{"formula": "reaction Ru(C6H6)(chd)* + O* → Ru(cyclo[CCHCHCHCHCH])(chd)* + OH* on Ru(0001) precovered with 5.0 O per nm²", "case": "1.59 nm² cell, chd: 1,3-cyclohexadiene", "xc": "rev-vdW-DF2", "remark": "this method missed its lab check on clean surfaces' barriers; the barrier may be too high, as the path starts above the reactants' lowest state; a lower path, on which other bonds change too, may exist", "activation barrier from the separately adsorbed reactants [eV]": 1.72}
{"formula": "(CH3)3CN* + O* → CH3C(CH2)(CH3)N* + OH* on Mo(321)", "xc": "optB88-vdW//rev-vdW-DF2", "remark": "the same calculation in rev-vdW-DF2 missed its lab check", "activation barrier from the separately adsorbed reactants [eV]": 1.44}
{"formula": "the reaction C2H5* + O* → C2H4* + OH* on Rh(211)", "xc": "r2SCAN+rVV10//rev-vdW-DF2", "remark": "the same calculation in rev-vdW-DF2 missed its lab check; the slab's lower magnetic state isn't used", "activation barrier from the separately adsorbed reactants [eV]": 1.13}
{"formula": "reaction Ir(MeCp)(chd)* + O* → Ir(cyclo[CH2CHCHCHCHCH])(MeCp)* + OH* on Ir(211)", "case": "chd: 1,3-cyclohexadiene", "xc": "r2SCAN+rVV10//rev-vdW-DF2", "remark": "the same calculation in rev-vdW-DF2 missed its lab check; a much lower path may exist", "activation barrier from the separately adsorbed reactants [eV]": 1.80}
{"formula": "the reaction NH3* + F* → NH2* + HF* on N-terminated ε-TaN(10-11)", "xc": "optB88-vdW//rev-vdW-DF2", "remark": "the same calculation in rev-vdW-DF2 missed its lab check; the saddle has no imaginary mode on a rigid slab; a reactant or product has no intact minimum", "activation barrier from the separately adsorbed reactants [eV]": 2.07}